{"formula": "YIrGe2", "sg": "Immm", "xc": "HSE06 + SOC", "thermopower S (undoped, a direction, 600 K) [μV/K]": -2, "thermopower S (undoped, a direction, 900 K) [μV/K]": -1}
{"formula": "CaBi2O5", "sg": "Cmcm", "xc": "HSE06 + SOC", "intrinsic S at 300 K [μV/K]": -1, "intrinsic S at 600 K [μV/K]": -3, "intrinsic S at 900 K [μV/K]": -5}